Relaxed structures from a DFT study of Al(N(CH3)2)2 adsorbed on Al/Co-terminated CoAl(110) precovered with 14.3 Al per nm²

They can include metastable forms and reference structures, such as a clean host or a free molecule. Learned potentials proposed many of the starting structures, and made any amorphous part.

A slab (Al46C4Co32H12N2), relaxed in rev-vdW-DF2 with the first 32 atoms held:
96
Lattice="9.8332 0 0 -3.2777 9.2708 0 0 0 27.5" pbc="T T F"
Al 0 0 6
Co 2.458 0 6
Al 4.917 0 6
Co 7.375 0 6
Co -0.819 2.318 6
Al 1.639 2.318 6
Co 4.097 2.318 6
Al 6.555 2.318 6
Al -1.639 4.635 6
Co 0.819 4.635 6
Al 3.278 4.635 6
Co 5.736 4.635 6
Co -2.458 6.953 6
Al 0 6.953 6
Co 2.458 6.953 6
Al 4.917 6.953 6
Co 0.819 1.159 8.007
Al 3.278 1.159 8.007
Co 5.736 1.159 8.007
Al 8.194 1.159 8.007
Al 0 3.477 8.007
Co 2.458 3.477 8.007
Al 4.917 3.477 8.007
Co 7.375 3.477 8.007
Co -0.819 5.794 8.007
Al 1.639 5.794 8.007
Co 4.097 5.794 8.007
Al 6.555 5.794 8.007
Al -1.639 8.112 8.007
Co 0.819 8.112 8.007
Al 3.278 8.112 8.007
Co 5.736 8.112 8.007
Al 0.007 0.003 10.017
Co -0.815 2.322 9.997
Al 1.643 2.322 10.036
Co 4.095 2.319 10.003
Al 6.559 2.326 10.008
Al -1.641 4.642 10.026
Co 0.821 4.635 10.016
Al 3.275 4.63 10.036
Co 5.738 4.642 10.008
Co 2.455 6.948 9.997
Al 4.916 6.946 10.017
Co -2.458 6.953 10.014
Al -0.007 6.953 10.026
Co -0.825 9.267 10.008
Al 1.633 9.265 10.008
Co 4.1 9.269 9.983
Al 3.273 1.155 11.997
Co 5.73 1.163 11.998
Al 8.198 1.158 11.98
Al -0.02 3.469 11.997
Al 4.919 3.483 11.997
Al 1.639 5.816 11.997
Al 3.28 8.109 11.98
Co 5.734 8.114 12.028
Co 0.84 1.15 12.068
Co 7.357 3.499 12.057
Co -0.809 5.787 12.096
Co 4.113 5.778 12.068
Al 6.569 5.817 12.053
Al -1.655 8.091 12.054
Co 0.792 8.121 12.057
Co 2.461 3.475 12.164
Al 9.681 0.014 14.034
Al 6.662 2.152 13.996
Al 4.853 7.092 14.034
Al 1.831 9.225 13.996
Al 1.345 2.483 14.123
Al -1.525 4.584 14.11
Al 3.023 4.858 14.124
Al 0.088 6.863 14.11
Al 3.984 2.398 14.495
Al 2.461 0.047 14.59
Al 5.692 4.617 14.59
Al 8.89 2.262 15.386
Al 2.471 7.09 15.388
Al 4.123 9.254 15.761
N 8.289 1.327 17.042
N 3.155 7.968 17.043
H 0.208 0.15 17.265
H 6.537 2.502 17.278
H 4.85 6.709 17.263
H 1.463 9.227 17.283
C 9.397 0.805 17.87
C 7.396 2.16 17.876
C 4.017 7.097 17.87
C 2.074 8.532 17.879
H 0.184 1.631 18.265
H 7.929 3.051 18.255
H 3.447 6.236 18.264
H 1.412 7.732 18.261
H 9.01 0.232 18.731
H 7.024 1.592 18.746
H 4.43 7.652 18.73
H 2.487 9.072 18.748

A slab (Al46C4Co32H12N2), relaxed in rev-vdW-DF2 with the first 32 atoms held:
96
Lattice="9.8332 0 0 -3.2777 9.2708 0 0 0 27.5" pbc="T T F"
Al 0 0 6
Co 2.458 0 6
Al 4.917 0 6
Co 7.375 0 6
Co -0.819 2.318 6
Al 1.639 2.318 6
Co 4.097 2.318 6
Al 6.555 2.318 6
Al -1.639 4.635 6
Co 0.819 4.635 6
Al 3.278 4.635 6
Co 5.736 4.635 6
Co -2.458 6.953 6
Al 0 6.953 6
Co 2.458 6.953 6
Al 4.917 6.953 6
Co 0.819 1.159 8.007
Al 3.278 1.159 8.007
Co 5.736 1.159 8.007
Al 8.194 1.159 8.007
Al 0 3.477 8.007
Co 2.458 3.477 8.007
Al 4.917 3.477 8.007
Co 7.375 3.477 8.007
Co -0.819 5.794 8.007
Al 1.639 5.794 8.007
Co 4.097 5.794 8.007
Al 6.555 5.794 8.007
Al -1.639 8.112 8.007
Co 0.819 8.112 8.007
Al 3.278 8.112 8.007
Co 5.736 8.112 8.007
Al 0.012 0.001 10.03
Co -0.811 2.311 9.996
Al 1.641 2.312 10.025
Co 4.099 2.32 9.998
Al 6.56 2.321 9.99
Co 0.819 4.637 10.003
Al 3.272 4.642 10.019
Co 5.732 4.643 10.002
Al 8.191 4.638 10.002
Co 7.368 6.949 10.011
Al -0.002 6.956 10.029
Co 2.448 6.953 10.021
Al 4.912 6.954 10.019
Co -0.817 9.269 10.021
Al 1.635 9.262 10.02
Co 4.107 9.27 10.002
Al 3.311 1.195 12.03
Co 5.766 1.171 11.98
Al 8.213 1.171 12.022
Al -0.012 3.465 11.999
Co 2.445 3.489 12.037
Al 4.916 3.492 12.003
Co 7.367 3.478 11.99
Co -0.84 5.774 12.027
Co 4.067 5.815 12.047
Al -1.664 8.078 12.038
Al 3.285 8.127 12.031
Co 0.875 1.142 12.102
Al 1.61 5.78 12.072
Al 6.536 5.777 12.067
Co 0.799 8.119 12.096
Co 5.734 8.111 12.051
Al 5.095 0.066 13.999
Al 6.543 2.332 13.957
Al 3.4 4.538 14.047
Al -1.594 4.567 14.023
Al 9.64 0.052 14.081
Al 1.466 2.554 14.1
Al -0.138 6.816 14.086
Al 4.974 6.997 14.055
Al 2.441 0.044 14.497
Al 2.395 6.905 14.742
Al 4.011 2.209 15.265
Al 8.874 2.249 15.33
Al 5.966 5.061 15.449
Al 6.389 2.877 16.58
H 5.235 0.028 17.041
H 7.692 0.171 17.111
N 4.675 2.076 17.184
N 8.136 2.248 17.234
C 4.674 0.694 17.713
H 3.882 3.975 17.72
H -1.017 4.204 17.701
H 3.643 0.303 17.788
C 8.177 0.879 17.8
H 9.221 0.549 17.937
C 3.895 2.943 18.099
C -0.989 3.192 18.129
H 2.854 2.58 18.172
H 0.069 2.89 18.241
H 5.128 0.663 18.72
H 7.668 0.841 18.78
H 4.334 2.944 19.113
H 8.382 3.215 19.132
